First-principles data

Compound; System; Method; Remark; Result
hydroxylated α-cristobalite SiO₂(101) (4.9 OH/nm², single silanols); etch step (*NH)SiF3 + HF(g) + H2O(g) → *NH2 + H2O(g) + SiF4(g) (HF breaking the last Si-N back bond, with H2O as the proton's relay), 1.63 nm² cell; RPBE//r²SCAN+rVV10; "r2SCAN+rVV10 missed its lab check on barriers; a lower path may exist"; "E(TS) − E(adsorbed reactants) 1.09 eV; ETS (relative to separated reactants) 0.32 eV; ΔE‡_rev (from an intermediate) 1.16 eV; overall Ea (max. rise from any state to a later one, incl. desorption) 1.09 eV"
bare Cu(111); "reaction SiH3(NiPr2) → C6H16NSi* + H* (by C-H scission; SiH3(NiPr2) = (diisopropylamino)silane), 0.88 nm² cell"; r²SCAN+rVV10; this method missed its lab check on barriers; "ETS − EIS, with the adsorbed state as initial state (IS) 1.08 eV; apparent activation energy relative to the separated reactants -0.15 eV"
a-WO₃ with 4.1 OH/nm² (W native oxide model); "reaction C2H3O2* + H* → AcOH at a full inhibitor layer of acetic acid (bound by AcOH + OH* → C2H3O2* + H2O; 3.4 per nm²), 1.46 nm² cell"; r²SCAN+rVV10; "this method missed its lab check on layers' densities and losses; a higher saddle may lie on the way; one patch of a glass that a learned potential made"; activation barrier 0.80 eV
a-Al₂O₃; reaction Al-O + NH3 → Al-NH2 + H-O of one molecule with one Al-O bond, at the bond with the lowest transition state found; PBE0-D3(BJ) on r²SCAN+rVV10 geometries; "barely checked against measurements; a learned potential made the glass; probably about 0.2 eV too low, to judge by coupled cluster on molecules; the search is unsure in glasses with a metal; the molecule may have easier ways to react"; energy barrier relative to the most stable pre-reaction complex at the bond 0.82 eV
2×1-reconstructed clean Si(001) surface at −3.0% biaxial in-plane strain; "reaction SiH2Cl2(g) → SiH2Cl* + Cl* (dissociative adsorption; the two halves go to the two atoms of one dimer) at whichever two nearby dimer atoms give the lowest path (bare Si and bare Si), 2.22 nm² cell"; r²SCAN+rVV10; this method missed its lab check on barriers; "surface reaction barrier from the adsorbed reactant, E_act 0.11 eV; TS energy vs. separated reactants -0.35 eV; reverse activation energy 1.93 eV; max(Ej − Ei) over all states i and later states j of the reaction path 0.11 eV"
clean Ge(001)-2×1; reaction GeH4(g) → GeH3* + H* (dissociative adsorption) at the two atoms of one dimer (bare Ge and bare Ge), 2.56 nm² cell; RPBE//r²SCAN+rVV10; r2SCAN+rVV10 missed its lab check on barriers; "surface reaction barrier from the adsorbed reactant, E_act 0.56 eV; TS energy vs. separated reactants 0.73 eV; reverse activation energy 1.67 eV; max(Ej − Ei) over all states i and later states j of the reaction path 0.73 eV"
bare Ru(0001) surface; etch step CH3Cl(g) → CH3 (on 3 Ru) + Cl (on 3 Ru) (CH3Cl breaking its C-Cl bond), 1.01 nm² cell; r²SCAN+rVV10; not checked against measurements; "forward activation barrier starting from the adsorbed reactant 0.62 eV; ETS relative to the separated reactants -0.17 eV; reverse activation energy 2.72 eV; largest cumulative energy rise between any state and a later one on the reaction pathway 0.62 eV"
(101̄0)-oriented AlN functionalized with a single NH₂ at every surface Al site and a single H at every surface N site; reaction N-H* + BCl3 → N-BCl2* + HCl (first ligand exchange), 0.93 nm² cell; RPBE//r²SCAN+rVV10; "r2SCAN+rVV10 missed its lab check on barriers; a lower path may exist"; "E(TS) − E(adsorbed reactants) 0.23 eV; energy of the transition state with respect to the infinitely separated reactants -0.13 eV; reverse barrier (from an intermediate) 0.24 eV; overall Ea (max. rise from any state to a later state, incl. desorption) 0.46 eV"